| Formula | Space group | Method | Result |
|---|---|---|---|
| MnGeF4 | C2/c | r2SCAN+U | splitting between the top valence band and the next same-spin band 0.19 eV |
| VPd₃Pt | Cmcm | r2SCAN | n(V 3d) per atom summed over filled states 3.7; EF-referenced center of mass of the occupied V 3d partial DOS -2.08 eV; n(Pd 4d) per atom summed over filled states 9.3; EF-referenced center of mass of the occupied Pd 4d partial DOS -3.01 eV; n(Pt 5d) per atom summed over filled states 9.0; EF-referenced center of mass of the occupied Pt 5d partial DOS -3.49 eV |
| RbC4O3SF9 | P21/c | HSE06 | calculated bandgap energy 7.58 eV |
| RbPbCuF₆ | Imma | r2SCAN+U | formation energy from the elements -2.28 eV atom⁻¹ |
| Ti₃VNi₂ | Pmma | r2SCAN | average volume per atom 14.1 A^3/atom |
| WPt5 | Cmmm | r2SCAN | average Bader volume of W 12.3 Å3; average Bader volume of Pt 15.9 Å3 |
| Sc₃Co₂RuSn₃ | P6̄2m | r2SCAN | average Bader volume of Sc 11.3 Å3; average Bader volume of Co 19.7 Å3; average Bader volume of Ru 20.3 Å3; average Bader volume of Sn 22.9 Å3 |
| AlSe | C2/m | r2SCAN+rVV10 | main component Vzz of the EFG tensor at Al -3.73 ×10²¹ V/m²; ηQ(Al) 0.16; unsigned quadrupole coupling constant (QCC) of Al 13.2 MHz; highest Al NQR frequency 3.94 MHz; main component Vzz of the EFG tensor at Se -4.36 ×10²¹ V/m²; ηQ(Se) 0.58 |